First-principles data

According to r2SCAN, the (11-22) Ga2Fe6Nb3Zr surface (space group P3m1) has a surface energy of 2.37 J/m2.
At the r2SCAN level, BaPbZr2O6 (space group Imm2) shows a formation energy of -3.15 eV/atom.
At the r²SCAN+rVV10 level, TiCuSb (space group F-43m) shows a density of 6.95 g/cm³, a cohesive energy of 4.08 eV/atom and a states at Fermi level of 0.823 per eV per atom.
According to r2SCAN, Al2Au2Sc (space group Pbcm) (non-spin-polarized) has a density of 9.32 g/cm³, a cohesive energy of 4.27 eV/atom and a states at Fermi level of 0.39 per eV per atom.
According to r2SCAN, Ni3EuSm4C (space group C2/m) has a volume of 22.7 Å³/atom.
According to r2SCAN, ScNbO3 (space group R-3) (remark: the magnetic order is undecided) has a largest atomic moment of 0.12 μB and a magnetisation of 0.06 T.
At the HSE06 level, Ba3Sc4O9 (space group P-31c) shows a computed least direct gap of 4.93 eV, a density of 5.33 g/cm³ and an energy above competing phases of 31 meV/atom.
According to r2SCAN, NbLaO3 (space group Pca2_1) has a formation energy of -3.23 eV/atom.
According to r2SCAN, ZnNi4Co4 (space group I4/mmm) has a largest atomic moment of 1.96 μB, a magnetisation of 1.16 T, a size of the spin polarisation at Fermi level of 62 % and a lead of parallel spins over the best other order of 23 meV per magnetic atom.
At the r²SCAN+rVV10 level, IrNbAlTe5 (space group P6_3mc) (remark: the magnetic order is undecided) shows a net magnetic moment of 0.09 μB/atom.
At the r2SCAN level, Sn4CuFe3Sc4 (space group Pm) shows a largest atomic moment of 2.72 μB, a magnetisation of 0.00 T, a size of the spin polarisation at Fermi level of 0.00 % and a lead of parallel spins over the best other order of -74 meV per magnetic atom.
At the r²SCAN+U level, ZrAlMnO5 (space group P2_1/c) shows a volume of 10.3 Å³/atom.
At the r2SCAN level, OsFeY (space group Cmcm) shows a net magnetic moment of 0.84 μB/atom.
According to r2SCAN, Mn2MgCa2P2O2 (space group I4/mmm) has a volume of 15.8 Å³/atom.
According to r2SCAN, AlCr4LiC2 (space group Pmma) has a largest atomic moment of 1.71 μB, a magnetisation of 0.00 T and a size of the spin polarisation at Fermi level of 0.00 %.
At the r²SCAN+rVV10 level, TeS7 (space group P2_12_12_1) shows a computed band gap of 1.93 eV.